Simulation summary

At the LDA on r²SCAN+rVV10 geometries level, a shorted capacitor of tetragonal (P4mm) PbTiO3 (001) between Ir(001) electrodes (16 cation planes thick, ending in TiO2 below and PbO above, fcc Ir strained to fit the film, abrupt single-domain model, polarized toward the top interface) (remark: not checked against measurements) shows a normal component of the electric field within the film (negative if directed against the polarisation) of 0.8 MV/cm.
At the PBEsol on r²SCAN+rVV10 geometries level, a CoAl(001)/KNbO3(001)/CoAl(001) capacitor (P4mm film, Co-terminated electrodes) under short-circuit boundary conditions (16-cation-plane film, NbO2-terminated at the bottom and KO-terminated at the top, CoAl (CsCl type) strained to the film in-plane lattice, sharp interfaces, single domain, polarization up, toward the top electrode) (remark: not checked against measurements; carriers spilled into the film in r2SCAN+rVV10, so barriers and fields reflect a pinned band edge, not the interface) shows a normal component of the electric field within the film (negative if directed against the polarisation) of -1.7 MV/cm.
At the RPBE on r²SCAN+rVV10 geometries level, a shorted capacitor of tetragonal (P4mm) KNbO3 (001) between Rh-ended RhAl(001) electrodes (16 cation planes thick, ending in NbO2 below and KO above, CsCl-type RhAl strained to fit the film, abrupt single-domain model, polarized toward the top interface) (remark: not checked against measurements; the electrode is strained by up to 5.6%; sensitive to the k-mesh; carriers spilled into the film in r2SCAN+rVV10, so barriers and fields reflect a pinned band edge, not the interface) shows a normal component of the electric field within the film (negative if directed against the polarisation) of -0.6 MV/cm.
According to PBEsol on r²SCAN+rVV10 geometries, ferroelectric orthorhombic (Pca2_1) Hf0.5Zr0.5O2(111) sandwiched between short-circuited Rh(111) electrodes (6 cation planes thick, ordered alloy, fcc Rh strained to fit the film, abrupt single-domain model, polarization counted from cubic fluorite, with 1 O added for each outermost cation at its top interface, polarized away from the top interface) (remark: not checked against measurements) has a normal component of the electric field within the film (negative if directed against the polarisation) of -3.6 MV/cm.
According to r²SCAN+rVV10, a short-circuited capacitor of tetragonal P4mm PbZr0.5Ti0.5O3(001) with TiN(001) electrodes (16 cation planes thick, ending in (Zr,Ti)O2 below and PbO above, ordered alloy, rock-salt TiN strained to fit the film, abrupt single-domain model, polarized away from the top interface) (remark: not checked against measurements; the electrode is strained by up to 5.5%; sensitive to spin; carriers spilled into the film in r2SCAN+rVV10, so barriers and fields reflect a pinned band edge, not the interface) has a normal component of the electric field within the film (negative if directed against the polarisation) of -1.0 MV/cm.
At the RPBE on r²SCAN+rVV10 geometries level, a shorted capacitor of tetragonal (P4mm) KNbO3 (001) between TiN(001) electrodes (17 cation planes thick, ending in KO, rock-salt TiN strained to fit the film, started as one domain, polarity named as it started) (remark: not checked against measurements; the electrode is strained by up to 6.0%; the film split into two opposed domains, so its polarization and field are only means; carriers spilled into the film in r2SCAN+rVV10, so barriers and fields reflect a pinned band edge, not the interface; rough, as the potential in the film isn't linear) shows a normal component of the electric field within the film (negative if directed against the polarisation) of 0.0 MV/cm.
At the RPBE on r²SCAN+rVV10 geometries level, a shorted PbTiO3-based FeCAP (P4mm phase, (001) orientation) with Pt(001) electrodes (17 cation planes thick, ending in TiO2, fcc Pt strained to fit the film, abrupt single-domain model, with Al in place of all the outermost cations at its top interface, polarized toward the top interface, reached by spontaneous reversal from the opposite polarity) (remark: not checked against measurements; carriers spilled into the film in r2SCAN+rVV10, so barriers and fields reflect a pinned band edge, not the interface) shows a normal component of the electric field within the film (negative if directed against the polarisation) of -2.1 MV/cm.
At the TASK on r²SCAN+rVV10 geometries level, a tetragonal-phase (P4mm) BaTiO3 (001) capacitor with a SrO-ended SrRuO3(001) lower electrode and an Ag(001) upper electrode, shorted (thickness 17 cation planes, TiO2 ending, SrRuO3 (cubic perovskite) and Ag (fcc) strained to fit the film, abrupt monodomain, downward polarization reached by spontaneous reversal of an initially upward one) (remark: not checked against measurements; sensitive to spin; carriers spilled into the film in r2SCAN+rVV10, so barriers and fields reflect a pinned band edge, not the interface) shows a normal component of the electric field within the film (negative if directed against the polarisation) of 0.7 MV/cm.
At the r²SCAN+rVV10 level, a ferroelectric o-phase (Pca21) ZrO2 (001) layer between two grounded Ti-terminated TiN (111) contacts (8 cation planes thick, rock-salt TiN strained to fit the film, abrupt single-domain model, polarization counted from cubic fluorite, with 1/2 O removed for each outermost cation at its top interface, polarized toward the top interface) (remark: not checked against measurements; a band edge is near the Fermi level in r2SCAN+rVV10, so carriers may spill into the film) shows a normal component of the electric field within the film (negative if directed against the polarisation) of -3.6 MV/cm.
According to TASK on r²SCAN+rVV10 geometries, a shorted capacitor of wurtzite Al0.67Sc0.33N (0001) between Ti-ended TiN(111) electrodes (8 cation planes thick, ordered alloy with zigzag chains of the rarer cation, rock-salt TiN strained to fit the film, abrupt single-domain model, with Nb in place of the metal of the electrode's first plane at its top interface, polarized toward the top interface) (remark: not checked against measurements; the electrode is strained by up to 5.6%) has a normal component of the electric field within the film (negative if directed against the polarisation) of 6.0 MV/cm.
According to RPBE on r²SCAN+rVV10 geometries, a shorted metal-ferroelectric-metal structure of Pca2_1 Hf0.5Zr0.5O2(001) with Mo(110) as top and bottom electrodes (film: 8 cation layers, ordered alloy, single domain, electrodes: BCC Mo strained to film, interfaces: abrupt, polarization reference: cubic fluorite) (remark: not checked against measurements) has a normal component of the electric field within the film (negative if directed against the polarisation) of -0.4 MV/cm.
At the TASK on r²SCAN+rVV10 geometries level, a short-circuited stack of SrO-ended SrRuO3(001) bottom electrode, tetragonal P4mm PbTiO3 (001) film and SrO-ended SrMoO3(001) top electrode (17 cation planes thick, ending in TiO2, cubic perovskite SrRuO3 and cubic perovskite SrMoO3 strained to fit the film, abrupt single-domain model, polarized away from the top interface) (remark: not checked against measurements; carriers spilled into the film in r2SCAN+rVV10, so barriers and fields reflect a pinned band edge, not the interface) shows a normal component of the electric field within the film (negative if directed against the polarisation) of -4.4 MV/cm.
At the TASK on r²SCAN+rVV10 geometries level, a ferroelectric o-phase (Pca21) Hf0.5Zr0.5O2 (001) layer between two grounded Ti-terminated TiN (111) contacts (8 cation planes thick, ordered alloy, rock-salt TiN strained to fit the film, abrupt single-domain model, polarization counted from cubic fluorite, with 1/2 O added and 1/2 H added for each outermost cation at its top interface, polarized toward the top interface) (remark: not checked against measurements) shows a normal component of the electric field within the film (negative if directed against the polarisation) of -0.2 MV/cm.
According to LDA on r²SCAN+rVV10 geometries, a wurtzite-type Zn0.67Mg0.33O(0001) capacitor with Rh-terminated RhAl(001) electrodes at zero bias (thickness 8 cation layers, zigzag-chain ordering of the minority cation, RhAl in the CsCl structure strained to the film's in-plane lattice, single domain, abrupt interfaces) (remark: not checked against measurements; the electrode is strained by up to 5.8%; a band edge may be pinned at the Fermi level) has a normal component of the electric field within the film (negative if directed against the polarisation) of 1.5 MV/cm.
At the r²SCAN+rVV10 level, a shorted capacitor of tetragonal (P42/nmc) Hf0.5Zr0.5O2 (100) between RuAl(110) electrodes (8 cation planes thick, ordered alloy, clamped to the polar phase's lattice, pseudocubic indices, fourfold axis in the plane along the polar phase's long axis, CsCl-type RuAl strained to fit the film, abrupt single-domain model) (remark: not checked against measurements) shows an absolute value of the out-of-plane field Ez in the film of 0.1 MV/cm.
At the r²SCAN+rVV10 level, (0001)-oriented wurtzite Al0.67Sc0.33N between shorted (110)-oriented tungsten electrodes (8 cation planes thick, ordered alloy with zigzag chains of the rarer cation, bcc W strained to fit the film, abrupt single-domain model, with 1/3 N added for each outermost cation at its top interface, polarized away from the top interface) (remark: not checked against measurements) shows a normal component of the electric field within the film (negative if directed against the polarisation) of 1.4 MV/cm.
At the r²SCAN+rVV10 level, a tetragonal-phase (P4mm) PbTiO3 (001) capacitor with a SrO-ended SrRuO3(001) lower electrode and a Pd(001) upper electrode, shorted (17 cation planes thick, ending in TiO2, cubic perovskite SrRuO3 and fcc Pd strained to fit the film, abrupt single-domain model, polarized toward the top interface) (remark: not checked against measurements; sensitive to spin; a band edge is near the Fermi level in r2SCAN+rVV10, so carriers may spill into the film) shows a normal component of the electric field within the film (negative if directed against the polarisation) of -4.3 MV/cm.
According to RPBE on r²SCAN+rVV10 geometries, a shorted metal-ferroelectric-metal structure of Pca2_1 Hf0.5Zr0.5O2(001) with W(110) as top and bottom electrodes (8 cation planes thick, ordered alloy, bcc W strained to fit the film, abrupt single-domain model, polarization counted from cubic fluorite, with Sr in place of all the outermost cations and 1 O removed for each outermost cation at its top interface, polarized toward the top interface) (remark: not checked against measurements; the film became distorted at an interface) has a normal component of the electric field within the film (negative if directed against the polarisation) of 4.1 MV/cm.
According to r²SCAN+rVV10, a shorted metal-ferroelectric-metal structure of Pca2_1 HfO2(111) with Re(0001) as top and bottom electrodes (6-cation-layer monodomain film, sharp interfaces, hcp Re electrodes strained to the film lattice, P referenced to cubic fluorite) (remark: not checked against measurements) has a normal component of the electric field within the film (negative if directed against the polarisation) of 1.3 MV/cm.
At the r²SCAN+rVV10 level, a shorted capacitor of polar (Pca21) Hf0.5Zr0.5O2 (001) on Ti-ended TiN(111) and under Ta(110) (8 cation planes thick, ordered alloy, rock-salt TiN and bcc Ta strained to fit the film, abrupt single-domain model, polarization counted from cubic fluorite, polarized toward the top interface) (remark: not checked against measurements) shows a normal component of the electric field within the film (negative if directed against the polarisation) of 4.1 MV/cm.
According to TASK on r²SCAN+rVV10 geometries, a shorted metal-ferroelectric-metal structure of Pca2_1 Hf0.5Zr0.5O2(001) with Hf(0001) as top and bottom electrodes (thickness: 8 cation planes, alloy: ordered, electrodes: hcp Hf strained to the film, model: abrupt single-domain, P reference: cubic fluorite) (remark: not checked against measurements; the electrode is strained by up to 5.1%) has a normal component of the electric field within the film (negative if directed against the polarisation) of 3.2 MV/cm.
According to r²SCAN+rVV10, a ferroelectric o-phase (Pca21) ZrO2 (001) layer between two grounded N-terminated ZrN (111) contacts (8 cation planes thick, rock-salt ZrN strained to fit the film, single domain, polarization counted from cubic fluorite) (remark: not checked against measurements; the electrode is strained by up to 6.2%; an electrode reconstructed; an interface reacted) has a normal component of the electric field within the film (negative if directed against the polarisation) of -3.8 MV/cm.